DFT results

orthorhombic CdMg<sub>5</sub> (Amm2), in the unit cell of Mg<sub>5</sub>In by WC => DOS near E<sub>F</sub> (about ±0.2 eV) 0.372 states/eV per atom
LaGa2Si2 (P-3m1) by WC => DOS near E<sub>F</sub> (about ±0.2 eV) 0.412 states/eV per atom
orthorhombic Al<sub>3</sub>Au<sub>2</sub>HfPtZr<sub>2</sub> (Amm2), -3% biaxial strain parallel to (001) by DFT-LDA => DOS near E<sub>F</sub> (about ±0.2 eV) 0.369 states/eV per atom
hexagonal AsAuHf<sub>4</sub>O<sub>2</sub> (P-6m2) by DFT-LDA => DOS near E<sub>F</sub> (about ±0.2 eV) 0.462 states/eV per atom